MgPtNiZn in I-4m2 by DFT (r2SCAN) → ρ(300 K) 4.9 uOhm cm
K2Au2Se3S in Amm2 by DFT (r2SCAN) → mean separation ⟨d⟩ between sulfur and its 2 closest neighbors 2.397 Å